DFT (LDA) gives InPSSe3 [P1] (remark: doubtful: it includes the strain energy of another functional's geometry) a formation energy per atom of -0.26 eV per atom.